Calculated properties

* TaGe2 [Pnma, No. 62], +0.5% uniaxial strain along [100]: HISS DOS within ~0.4 eV of E_F 0.340 states/eV per atom